{"compound": "orthorhombic AuAgMg₄Ba₂Si₂", "space_group": "Amm2", "method": "DFT (LDA)", "volume [Å³ per atom]": 23.5}
{"compound": "orthorhombic CuLi₅", "space_group": "Amm2", "method": "DFT (r2SCAN)", "volume [Å³ per atom]": 16.8}